Computed values

crystal, symmetry, case, method, remark, substitution energy [eV]
Cu2GeSSe2, #8, "N(S) defect, 1 in 6", PBEsol, -, 1.2
TaWMo2Se8, #44, "Al(Mo) defect, 1 in 4", rMS-RPBEl, doubtful: it includes the strain energy of another functional's geometry, 2.7
D03 Fe3Ga, -, "Al(Fe) defect (next to 8 Fe), 1 in 24", PET-OMat-S (machine-learned potential), -, -0.3
CoPdAu2In, #156, "Ag(In) defect, 1 in 6", PET-OMat-S (machine-learned potential), -, 0.9